The point defect Ni_La in hexagonal La2O3 (charge -2, spin 1/2, about C1 symmetry, nucleus: La with 7 O at 2.33 to 2.98 Å, 3.51 Å from the atom with the most spin, mean of 2 alike) was studied in PBEsol on HSE06 geometries (remark: hardly checked against measurements for such a metal; the isotropic part lacks core polarization), where its A_iso(¹³⁹La) equals -4.88 MHz and its axial component T of the ¹³⁹La A-tensor (A∥ = a_iso + 2T) equals 0.77 MHz.